{"formula": "monoclinic zirconia", "case": "vacancy–chlorine complex (V_O–Cl_O), charge +2, spin 1/2, on the O site with 3 Zr at a mean 2.09 Å and the O site with 3 Zr at a mean 2.09 Å, about C1 symmetry, nucleus: Zr with 6 O at 2.03 to 2.28 Å, 3.48 Å from the atom with the most spin", "xc": "PBEsol on HSE06 geometries", "remark": "not checked against measurements", "CQ(⁹¹Zr) [MHz]": -55.8}
{"formula": "HfZrO4", "sg": "Pc", "case": "C on O's site next to Ti on Hf's site, polar orthorhombic phase, Hf and Zr in alternate (001) planes, charge -1, spin 1/2, on the O site with 2 Hf and 1 Zr at a mean 2.11 Å, about C1 symmetry, nucleus: Zr with 6 O at 2.03 to 2.32 Å and 1 C at 2.27 Å, 2.27 Å from the atom with the most spin", "xc": "r2SCAN on HSE06 geometries", "remark": "not checked against measurements; this charge is never the stable one", "CQ(⁹¹Zr) [MHz]": 18.1}